First-principles data

At the r2SCAN meta-GGA level, Y2PtAl3 (P63/mmc) shows a wavelength of the dip in reflectivity of 720 nm and a reflectance at the local minimum of the reflection spectrum of 43 %. According to r2SCAN meta-GGA, La2RuPt3Si4 (P-4m2) has a wavelength of the dip in reflectivity of 460 nm and a reflectance at the local minimum of the reflection spectrum of 43 %.